Calculated properties

When the band of the free O-H stretch of hydrogen-bonded OH2 bonded to Mg (one mode per cell) at the reacting site before the step Mg-O-H* + HfCl4 → Mg-O-HfCl3* + HCl (earlier: MgCp2 binds at O-H and loses Cp as CpH, then H2O replaces the grafted group's Cp with OH, releasing CpH) on hydroxylated (101) face of α-cristobalite SiO$_2$ with 4.9 OH nm⁻² present as single silanols (cell area 1.6 nm²) is calculated with DFT (PBEsol) (remark: such values missed their lab check in r2SCAN+rVV10; other bonds also changed, which the equation doesn't show), the harmonic normal-mode frequency is 3741 cm⁻¹.